Computed values

Compound, Space group, Theory, Calculated band gap [eV]
cubic CaCdAgIn, F-43m, r2SCAN, 0.00
monoclinic Mg3ZnSeTe3, Cm, HSE06, 2.52